Simulation summary

r2SCAN+rVV10 gives Rb7NbAs4 [Pmn2_1] a nearest neighbours (Nb–As) of 2.49 Å, a nearest neighbours (Rb–As) of 3.28 Å and a nearest neighbours (Rb–Rb) of 3.39 Å.
r2SCAN predicts that SrCrN3 [P2_1/m] has a nearest neighbours (N–N) of 1.29 Å, a nearest neighbours (Cr–N) of 1.75 Å and a nearest neighbours (Sr–N) of 2.62 Å.